Calculated properties

[HSE06 ΔSCF on r2SCAN+rVV10 geometries] In2O3(111) (bixbyite, clean surface), surface In atom (bonded to 5 O, and to Cl of the adsorbate; 0.9 Å below the adsorbate-free surface's top heavy atom; one of 2 alike) beside reacted HCl (split into Cl (on In) and H (on O)), at a coverage of 0.56/nm² (remark: its lab check passed, but had no case like this; other products may be lower): In 3d5/2 binding energy shift relative to the substrate peak = 0.23 eV
[HSE06 ΔSCF on r2SCAN+rVV10 geometries] hydroxylated wurtzite ZnO(0001) (5.6 bridging OH/nm²), In atom (bonded to 2 O of the surface) of the adsorbed product of the step O-H* + InCp → O-In* + CpH, at a coverage of 0.92/nm² (remark: not checked against measurements; the slab has an unscreened polarization field; the product may have lower forms): core-level In 3d5/2 binding-energy shift (relative to In bonded to 5 C in gaseous InCp) = -2.89 eV
[r2SCAN ΔSCF on r2SCAN+rVV10 geometries] hydroxyl-covered monoclinic ZrO2(-111) with a bridging OH density of 4.5 × 10¹⁴ cm⁻², In atom (bonded to 3 C, and to O of the surface) of intact adsorbed InMe3, at a coverage of 0.75/nm² (remark: not checked against measurements; a bond of the surface opens): binding-energy shift ΔEB of the In 3d5/2 peak from In with 3 C neighbours in trimethylindium vapour = -2.00 eV, initial-state part of the In 3d5/2 binding-energy shift relative to In bonded to 3 C in gaseous InMe3 = -0.74 eV, indium 3d5/2 core-level shift, final-state component, relative to In bonded to 3 C in gaseous trimethylindium (TMIn) = -1.26 eV
[PBEsol ΔSCF on r2SCAN+rVV10 geometries] OH-terminated amorphous InGaZnO4 (6.9 OH nm⁻²), surface In atom (bonded to 4 O; 1.2 Å below the adsorbate-free surface's top heavy atom) beside the adsorbed product of the step O-H* + O-ZnEt* → (O)2Zn* + C2H6 (earlier: ZnEt2 binds at O-H and loses Et as C2H6), at a coverage of 0.86/nm² (remark: its lab check passed, but had no case like this; one small patch, and a learned potential made the glass; the surface is metastable, as it has a lower form; the product may have lower forms): In 3d5/2 binding energy shift relative to the substrate peak = 0.71 eV
[HSE06 ΔSCF on r2SCAN+rVV10 geometries] pristine InP(110), In atom (in C2H6In; bonded to 2 C, and to 2 P of the surface) of the adsorbed product of the step InMe3 → InMe2* + Me*, at a coverage of 0.68/nm² (remark: its lab check passed, but had no case like this; the product may have lower forms): In 3d5/2 binding energy shift relative to the substrate peak = 0.15 eV